DFT results

Al<sub>2</sub>O<sub>3</sub> on (0001) 4H-SiC, Al atom (bonded to 2 O at 1.77 to 1.94 Å, 1 C at 1.98 Å and 1 Al at 2.62 Å; 1.5 Å from the defect's centre; 1.2 Å into the amorphous Al2O3 from the interface at the C face (000-1) of 4H-SiC) at an O vacancy (charge 0; 1.8 Å into the amorphous Al2O3 from the interface at the C face (000-1) of 4H-SiC) in a stack by HSE06 ΔSCF (remark: atoms' shifts narrowly missed their lab check; one small model of the interface; the frozen core made Al's shifts 12% off in test molecules) → Al 2p core-level shift with respect to the mean binding energy in the interior of a-Al<sub>2</sub>O<sub>3</sub> without the defect -1.36 eV
corundum (Al<sub>2</sub>O<sub>3</sub>), complex of a C-on-Al substitution and a Ge-on-Al substitution, charge 0, atom: Al with 6 O at 1.86 to 2.19 Å and 1 C at 2.10 Å, 2.1 Å from the defect by HSE06 ΔSCF on r2SCAN geometries (remark: such values missed their lab check, which had only other elements) → binding-energy shift of the Al 2p photoemission peak from its position in the defect-free material -0.13 eV
epitaxial Al<sub>0.25</sub>Ga<sub>0.75</sub>N constrained to the in-plane lattice of its GaN(0001) substrate, Al atom (bonded to 4 N at 1.84 to 2.21 Å; 2.7 Å from the defect's centre; 3.4 Å into the Al0.25Ga0.75N from the interface at the Ga face (0001) of GaN) at an N vacancy (charge +3; 6.1 Å into the Al0.25Ga0.75N from the interface at the Ga face (0001) of GaN) in a stack by PBEsol ΔSCF on HSE06 geometries (remark: atoms' shifts narrowly missed their lab check; one small model of the interface; the alloy is an ordered stand-in; the frozen core made Al's shifts 12% off in test molecules) → Al 2p binding energy shift referenced to the average in the interior of defect-free Al<sub>0.25</sub>Ga<sub>0.75</sub>N 1.45 eV, Al 2p initial-state shift with respect to the average binding energy in the interior of the Al<sub>0.25</sub>Ga<sub>0.75</sub>N without the defect 1.47 eV, screening part of ΔBE(Al 2p) vs. avg. BE inside defect-free Al<sub>0.25</sub>Ga<sub>0.75</sub>N -0.02 eV
amorphous Al2O3 on amorphous InGa3Zn2O8, Al atom (bonded to 5 O at 1.80 to 1.99 Å; 3.2 Å from the defect's centre; 0.1 Å into the amorphous InGa3Zn2O8 from the interface) at an O vacancy with added S (charge +2; 1.4 Å into the amorphous InGa3Zn2O8 from the interface) in a stack by r2SCAN ΔSCF on HSE06 geometries (remark: atoms' shifts narrowly missed their lab check; one small model of the interface; includes a wider rearrangement of the stack; an unsure alignment; atoms move off their sites; the frozen core made Al's shifts 12% off in test molecules; includes this model's interface dipole) → Al 2p core-level shift with respect to the mean binding energy in the interior of a-Al<sub>2</sub>O<sub>3</sub> without the defect 0.64 eV
Al<sub>2</sub>O<sub>3</sub>/As-terminated In<sub>0.5</sub>Ga<sub>0.5</sub>As(001), Al atom (bonded to 5 O at 1.78 to 1.98 Å; bonded to the added O; 1.6 Å into the amorphous Al2O3 from the interface) at an As dangling bond (backed by one Al, one Ga and one In) with added OH (charge 0; 0.6 Å into the In0.5Ga0.5As from the interface) in a stack by PBEsol ΔSCF on HSE06 geometries (remark: atoms' shifts narrowly missed their lab check; one small model of the interface; the alloy is an ordered stand-in; the frozen core made Al's shifts 12% off in test molecules) → Al 2p core-level shift with respect to the mean binding energy in the interior of a-Al<sub>2</sub>O<sub>3</sub> without the defect 0.02 eV, aluminum 2p chemical shift excluding final-state screening, referred to the average photoemission line inside the amorphous Al<sub>2</sub>O<sub>3</sub> film without the defect 0.43 eV, screening contribution to the Al 2p binding-energy shift with respect to the average inside the a-Al<sub>2</sub>O<sub>3</sub> without the defect -0.41 eV
epitaxial Al<sub>0.25</sub>Ga<sub>0.75</sub>As constrained to the in-plane lattice of its GaAs(001) substrate, Al atom (bonded to 4 As at 2.44 to 2.47 Å; 3.2 Å from the defect's centre; 3.5 Å into the Al0.25Ga0.75As from the interface) at interstitial H (charge +1; 5.6 Å into the Al0.25Ga0.75As from the interface) in a stack by PBEsol ΔSCF on HSE06 geometries (remark: atoms' shifts narrowly missed their lab check; one small model of the interface; the alloy is an ordered stand-in; the frozen core made Al's shifts 12% off in test molecules) → Al 2p binding energy shift referenced to the average in the interior of defect-free Al<sub>0.25</sub>Ga<sub>0.75</sub>As 0.24 eV, Al 2p initial-state shift with respect to the average binding energy in the interior of the Al<sub>0.25</sub>Ga<sub>0.75</sub>As without the defect 0.25 eV, screening part of ΔBE(Al 2p) vs. avg. BE inside defect-free Al<sub>0.25</sub>Ga<sub>0.75</sub>As -0.01 eV
cubic Y<sub>2</sub>O<sub>3</sub>, complex of an Al-on-Y substitution and a Ca-on-Y substitution, charge -1, on the Y site with 6 O at 2.25 to 2.33 Å, atom: Al with 4 O at 1.85 to 1.88 Å, part of the defect by r2SCAN ΔSCF (remark: such values missed their lab check, which had only other elements) → Al 2p core-level binding energy shift relative to substitutional Al on the Y site in charge state 0 -0.39 eV, initial-state contribution to the Al 2p core-level shift relative to substitutional Al on the Y site in charge state 0 -0.41 eV, core-hole screening contribution to the Al 2p binding-energy shift with respect to substitutional Al_Y with charge 0 0.02 eV
rhombohedral LaAlO<sub>3</sub> (R-3c, rhombohedral), Bi-on-Al substitution, charge +2, atom: Al with 6 O at 1.86 to 1.91 Å, 3.9 Å from the defect by HSE06 ΔSCF on r2SCAN geometries (remark: such values missed their lab check, which had only other elements) → binding-energy shift of the Al 2p photoemission peak from its position in the defect-free material 0.24 eV
cubic ZnS, complex of an Al-on-Zn substitution and a Na-on-Zn substitution, charge 0, atom: Al with 4 S at 2.22 to 2.29 Å, part of the defect by PBEsol ΔSCF on r2SCAN geometries (remark: such values missed their lab check, which had only other elements) → Al 2p core-level binding energy shift relative to substitutional Al on the Zn site in charge state +1 -0.44 eV
zinc-blende AlAs (F-43m), C on As's site next to interstitial H, charge -2, atom: Al with 1 H at 1.79 Å, 1 C at 2.02 Å, 3 As at 2.53 to 2.74 Å and 1 Al at 2.79 Å, 1.8 Å from the defect by r2SCAN ΔSCF (remark: such values missed their lab check, which had only other elements; one k-point can split like atoms by about 0.3 eV) → binding-energy shift of the Al 2p photoemission peak from its position in the defect-free material -0.83 eV, Al 2p BE shift due to initial-state effects, relative to the perfect lattice -0.95 eV, final-state term of the Al 2p CLS (referenced to the defect-free bulk) 0.12 eV
HfSiO<sub>4</sub> (I4<sub>1</sub>/amd, tetragonal), complex of an Al-on-Si substitution and a F-on-O substitution, charge 0, atom: Al with 3 O at 1.70 Å and 1 F at 1.76 Å, part of the defect by r2SCAN ΔSCF (remark: such values missed their lab check, which had only other elements) → Al 2p core-level binding energy shift relative to substitutional Al on the Si site in charge state -1 1.20 eV, initial-state contribution to the Al 2p core-level shift relative to substitutional Al on the Si site in charge state -1 1.09 eV, core-hole screening contribution to the Al 2p binding-energy shift with respect to substitutional Al_Si with charge -1 0.11 eV
(0001) Al<sub>0.25</sub>Ga<sub>0.75</sub>N capped with Al<sub>2</sub>O<sub>3</sub>, Al atom (bonded to 5 O at 1.81 to 1.98 Å and 1 F at 2.10 Å; bonded to the added F; 1.8 Å into the amorphous Al2O3 from the interface at the Ga face (0001) of Al0.25Ga0.75N) at an O vacancy with added F (charge +1; 0.8 Å into the amorphous Al2O3 from the interface at the Ga face (0001) of Al0.25Ga0.75N) in a stack by r2SCAN ΔSCF on HSE06 geometries (remark: atoms' shifts narrowly missed their lab check; one small model of the interface; the glass has partly ordered; the frozen core made Al's shifts 12% off in test molecules) → Al 2p chemical shift relative to the same atom in the absence of the defect 0.89 eV